DFT results

Within transition-state theory on ωB97M-V//r2SCAN+rVV10, the reaction HfCl4 → HfCl3* + Cl* at a full inhibitor layer of butyl(dimethylamino)dimethylsilane (bound by SiMe2(nBu)(NMe2) + H* → SiC6H15* + C2H7N; 2.5 per nm²), less one molecule per cell, on OH-terminated amorphous HfO2 (6.7 OH nm⁻²) (1.19 nm² surface unit cell, gas-phase pressure of 10 Pa) (remark: not checked against measurements; an unconfirmed saddle; one patch of a glass that a learned potential made; the product can fall back, so it assumes a further step that takes 1 s; with estimated vibrations) is found to have a log10 of the net rate per site in s⁻¹ at 150 °C, ignoring competing reactions of -6.2, a log10 of the net rate per site in s⁻¹ at 250 °C, ignoring competing reactions of -4.1 and a log10 of the net rate per site in s⁻¹ at 350 °C, ignoring competing reactions of -3.4.